SmBr3 (021) in Cmcm (top layer Br, then Sm) was studied in r2SCAN+rVV10, where its surface formation energy equals 0.22 J/m2.

Within r2SCAN+rVV10, the (111) surface of antiperovskite Ba3SnO in Pm-3m (ending in half a plane of O over Ba3Sn) is found to have a surface formation energy of 0.81 J/m2.

orthorhombic WP (100) (top layer P, then W) was studied in r²SCAN, where its surface formation energy equals 2.40 J/m2.

Within r²SCAN, Zr3GeN (130) in Cmcm (top layer Ge, then Zr) is found to have a surface formation energy of 1.62 J/m2.

The (001) surface of Pt2CuAl in P4/mmm (ending in half a plane of CuAl over 2 Pt) was studied in r²SCAN, where its surface formation energy equals 2.07 J/m2.

Within r²SCAN, Li2Ti6O13 (110) in C2/m (top layer O, then O and TiO) is found to have a surface formation energy of 0.70 J/m2.

Within r2SCAN+rVV10, TaS5 (001) in P21/m (top layer 2 S, then S) is found to have a surface formation energy of 0.15 J/m2.

Within r2SCAN+U+rVV10, NiRe2O8 (001) in C2/m (top layer O, then Re) is found to have a surface formation energy of 0.23 J/m2.